| compound | space group | method | net magnetic moment μ [μ_B/atom] |
|---|---|---|---|
| TaMnO₄ | P2/c | r2SCAN+U | 0.00 |
| BaLaPuO6 | P-31c | DFT-r2SCAN | 0.11 |
| Cr4(P4O13)(PO4)(P2O7) | P-1 | r2SCAN+U | 0.31 |
| MnKICl₂ | P2₁/m | r2SCAN+U+rVV10 | 0.00 |